First-principles data

When extra O atom at an interstitial site near the amorphous ZrO2/amorphous Al2O3 interface (in amorphous Al2O3, 2.6 Å away from interface 2, relaxed coordination 2 × Al + 1 × O in charge state +2 and 3 × Al in charge state -2) is calculated with TASK (remark: one site in one model; shallow levels aren't counted; the defect moves or rebonds away from this site; its depth differs with its charge), the stable charge with the Fermi level at the VBM of amorphous ZrO2 is 2 e and the stable charge with the Fermi level at the CBM of amorphous ZrO2 is -2 e.